At the DFT (PBEsol) level, CaO3 (No. 25) (remark: doubtful) shows a heat of formation of -1.04 eV per atom.